When ZnIn2O2F4 (P42/mnm) is calculated with r2SCAN+rVV10, the density is 5.86 g/cm^3, the decomposition energy ΔE_d (compound minus competing phases) is 92 meV/atom and the cohesive energy E_c is 4.15 eV atom⁻¹.

When the (201̄) surface of zinc bismuth antimonide (Zn₂BiSb₃) (P2₁/c) is calculated with r2SCAN (remark: perhaps lowered by a distortion), the surface energy γ is 0.40 J m⁻².